[LAK on r²SCAN geometries] a-InGaZnO4 cooled at a rate of 270 × 10¹² K/s, H atom (neighbours Zn at 1.74 Å (which has 3 O), In at 1.91 Å (5 O); nearest O at 2.85 and 2.86 Å) at an O vacancy holding one H (charge 0; as H on metal; the missing O was bonded to 2 In and 2 Zn; nearest metals Zn at 1.9 Å, In at 2.0 Å, In at 2.5 Å, Zn at 2.8 Å and In at 3.5 Å) (remark: not checked against measurements; a learned potential made the glass; this form is never the stable one in HSE06): A_iso(¹H) = 25.3 MHz, ¹H hyperfine coupling tensor principal component (smallest in magnitude) = 23.3 MHz, ¹H A-tensor principal value (middle by absolute value) = 23.7 MHz, largest-magnitude principal value of the ¹H hyperfine tensor = 28.8 MHz